Computed values

| Formula | Functional | net change in energy since the start [eV] |
|---|---|---|
| Si: silicon with 1 F and 2 Si added, structure 05c48e | r2SCAN | -0.64 |